DFT results

At the r²SCAN ΔSCF level, an added N atom (bonded to 2 W at 1.97 to 2.14 Å and 2 Hf at 2.08 to 2.26 Å; 1.7 Å into the monoclinic HfO2(010) from the electrode's outer plane) at interstitial N (1.7 Å into the monoclinic HfO2(010) from the electrode's outer plane) in a stack of W(110)/m-HfO₂(010)/W(110) stack with 5.6 extra O atoms per nm² (remark: atoms' shifts narrowly missed their lab check; one small model of the interface; atoms move off their sites; the oxide's binding energies are probably too high) shows a N 1s core-electron binding energy (CEBE) from the Fermi level, with one-line calibration to experiment of 396.19 eV. At the PBEsol ΔSCF on r²SCAN+rVV10 geometries level, an N atom (in C8H20MoN3; bonded to C and Mo; accepting an H bond from O; one of 2 alike) of the adsorbed product of the step O-Mo(NtBu)2(NMe2)* + NH3 → O-Mo(NtBu)2(NH2)* + HNMe2 (earlier: Mo(NtBu)2(NMe2)2 binds at O-H and loses NMe2 as HNMe2) on α-cristobalite SiO2(101) with 4.9 single silanols per nm² (coverage 0.61 per nm²) (remark: its lab check passed, but had no case like this; the product may have lower forms) shows a N 1s BE (vs. E_vac of the adsorbate-free surface, one-point calibration to experiment) of 403.13 eV. At the PBEsol ΔSCF on r²SCAN geometries level, an N atom (bonded to 5 Ti at 2.01 to 2.40 Å and 1 La at 3.01 Å; bonded to the added La; in the electrode's outer plane) at La on Zr's site (2.8 Å into the monoclinic ZrO2(010) from the electrode's outer plane) in a stack of MIM structure with a monoclinic ZrO₂(010) dielectric, TiN(001) electrodes and 5.5 × 10¹⁴ cm⁻² of excess O (remark: atoms' shifts narrowly missed their lab check; one small model of the interface; includes a wider rearrangement of the stack) shows a N 1s core-electron binding energy (CEBE) from the Fermi level, with one-line calibration to experiment of 396.56 eV, a shift in the nitrogen 1s binding energy from its average in the interior of the electrode in the structure without the defect of -0.84 eV, a N 1s ΔBE (initial-state part, ref. mean BE inside the electrode without the defect) of -0.69 eV and a ΔEB(N 1s), final-state component, with zero at the mean line inside the electrode of the defect-free stack of -0.15 eV. According to PBEsol ΔSCF on r²SCAN+rVV10 geometries, an N atom (in C2H6N; bonded to 2 C, and to Si of the surface; N-C 1.48 to 1.49 Å, N-surface Si 1.82 Å) of reacted Sn(NMe2)4 (split into C4H12Cl2N2Sn (with Cl2 from the slab, with no bond to the surface) and 2 × C2H6N (on Si)) on Cl-terminated Si(100)-(2×1) (one Cl per dimer atom) (at a coverage of 0.85/nm²) (remark: its lab check passed, but had no case like this; other products may be lower) has a N 1s BE (vs. E_vac of the adsorbate-free surface, one-point calibration to experiment) of 404.16 eV. At the HSE06 ΔSCF on r²SCAN+rVV10 geometries level, an N atom (in H6HfN3; bonded to 2 H and Hf; accepting an H bond from N; one of 3 alike) of the adsorbed product of the step N-Hf(NH2)2(NEtMe)* + NH3 → N-Hf(NH2)3* + HNEtMe (earlier: Hf(NEtMe)4 binds at N-H and loses NEtMe as HNEtMe, then NH3 replaces the grafted group's NEtMe with NH2, releasing HNEtMe (twice)) on β-Si3N4(0001) with 6.0 NH2 and 6.0 NH per nm² (coverage 0.67 per nm²) (remark: its lab check passed, but had no case like this; the product may have lower forms) shows a N 1s BE (vs. E_vac of the adsorbate-free surface, one-point calibration to experiment) of 401.29 eV and a binding energy offset of the nitrogen 1s photoemission peak from the substrate's own peak of 0.86 eV. According to r²SCAN ΔSCF on r²SCAN+rVV10 geometries, an N atom (bonded to 2 C and Zr; one of 2 alike) of intact adsorbed ZrCp(NMe2)3 on OH-terminated amorphous HfO₂ (6.7 OH nm⁻²) (at a coverage of 0.84/nm²) (remark: its lab check passed, but had no case like this; one small patch, and a learned potential made the glass; a bond of the surface opens) has a N 1s BE (vs. E_vac of the adsorbate-free surface, one-point calibration to experiment) of 401.96 eV. At the r²SCAN ΔSCF on r²SCAN+rVV10 geometries level, an N atom (bonded to 2 C, and to Al of the surface) of intact adsorbed pyridine on amorphous Al2O3 with 7.2 F per nm² (coverage 0.90 per nm²) (remark: its lab check passed, but had no case like this; one small patch, and a learned potential made the glass; the surface is metastable, as it has a lower form) shows a N 1s BE (vs. E_vac of the adsorbate-free surface, one-point calibration to experiment) of 406.74 eV. At the r²SCAN ΔSCF on r²SCAN+rVV10 geometries level, an N atom (bonded to 2 C and Si) of intact adsorbed SiH2(NMe2)2 on bare NiSi(010), in the setting Pnma, whose b is the shortest axis (coverage 0.89 per nm²) (remark: its lab check passed, but had no case like this; the thin slab distorts; the surface is metastable, as it has a lower form; the hole is probably overscreened in this small cell) shows a N 1s core-level binding energy (CLBE, Fermi-level reference, aligned to one measured peak) of 399.16 eV. According to LAK ΔSCF on r²SCAN geometries, an N atom (bonded to 6 Ti at 2.13 to 2.16 Å; 3.0 Å from the defect's centre; 3.5 Å into the electrode from the electrode's outer plane that the polarization points towards) at an N vacancy (3.5 Å into the electrode from the electrode's outer plane that the polarization points towards) in a stack of orthorhombic Hf0.5Zr0.5O2 between TiN(111) electrodes (remark: atoms' shifts narrowly missed their lab check; one small model of the interface; the stack's own moments are left out) has a N 1s core-electron binding energy (CEBE) from the Fermi level, with one-line calibration to experiment of 397.06 eV and a shift in the nitrogen 1s binding energy from its average in the interior of the electrode in the structure without the defect of 0.08 eV. According to PBEsol ΔSCF on r²SCAN geometries, an N atom (bonded to 6 Ti at 2.05 to 2.13 Å; 1.1 Å into the electrode from the electrode's outer plane) in a stack of monoclinic HfO2(001) between TiN(111) electrodes (remark: atoms' shifts narrowly missed their lab check; one small model of the interface) has a N 1s core-electron binding energy (CEBE) from the Fermi level, with one-line calibration to experiment of 397.79 eV, a XPS binding-energy shift of N 1s referenced to the average line in the electrode's interior of 0.46 eV, an initial-state N 1s binding-energy shift with respect to the average line position in the electrode interior of 0.33 eV and a final-state component of the N 1s CLS (vs. mean line in the electrode interior) of 0.13 eV. According to PBEsol ΔSCF on HSE06 geometries, an N atom (bonded to 3 Si at 1.76 to 1.78 Å; 1.8 Å from the defect's centre; 0.9 Å into the 4H-SiC from the interface) at a Si dangling bond (backed by two C and one N) (charge 0; spin moment 1 μB; 0.7 Å into the 4H-SiC from the interface) in a stack of N-incorporated SiO₂ on 4H-SiC(112̄0) (remark: atoms' shifts narrowly missed their lab check; one small model of the interface; the mean of any spin-split line) has a N 1s CEBE (zero at EV of 4H-SiC, scale calibrated to one measured line) of 396.66 eV. According to RPBE ΔSCF on r²SCAN+rVV10 geometries, an N atom (bonded to 2 C and Ti, and to Al of the surface; one of 2 alike) of intact adsorbed Ti(NMe2)4 on bare NiAl(110) (coverage 1.08 per nm²) (remark: its lab check passed, but had no case like this) has a N 1s core-level binding energy (CLBE, Fermi-level reference, aligned to one measured peak) of 398.26 eV. According to HSE06 ΔSCF on r²SCAN+rVV10 geometries, a surface N atom (bonded to 2 H and Al, and to Mo of the adsorbate; 0.1 Å above the adsorbate-free surface's top heavy atom) beside the adsorbed product of the step N-H* + MoO2Cl2 → N-MoO2Cl* + HCl on AlN(101̄0) surface with every topmost Al capped by one NH₂ and every topmost N by one H (at a coverage of 1.08/nm²) (remark: its lab check passed, but had no case like this; the product may have lower forms) has a N 1s BE (vs. E_vac of the adsorbate-free surface, one-point calibration to experiment) of 402.79 eV and a binding energy offset of the nitrogen 1s photoemission peak from the substrate's own peak of 1.86 eV. At the PBEsol ΔSCF on r²SCAN+rVV10 geometries level, a surface N atom (bonded to 5 Ti, and to Hf of the adsorbate; level with the adsorbate-free surface's top heavy atom) beside intact adsorbed HfF4 on bare (100) face of TiN (at a coverage of 0.86/nm²) (remark: its lab check passed, but had no case like this) shows a N 1s core-level binding energy (CLBE, Fermi-level reference, aligned to one measured peak) of 397.88 eV and a binding energy offset of the nitrogen 1s photoemission peak from the substrate's own peak of 0.45 eV. At the RPBE ΔSCF on r²SCAN+rVV10 geometries level, an N atom (bonded to 2 C) of intact adsorbed 1,2,4-triazole on Ru(0001)-p(2×2)-O (θ = 1/4, hcp sites) (at a coverage of 0.99/nm²) (remark: its lab check passed, but had no case like this) shows a N 1s core-level binding energy (CLBE, Fermi-level reference, aligned to one measured peak) of 398.79 eV. According to RPBE ΔSCF on r²SCAN+rVV10 geometries, an N atom (bonded to 2 N, and to Mo of the surface) of intact adsorbed benzotriazole on bare Mo(110) (coverage 0.89 per nm²) (remark: its lab check passed, but had no case like this) has a N 1s core-level binding energy (CLBE, Fermi-level reference, aligned to one measured peak) of 399.11 eV.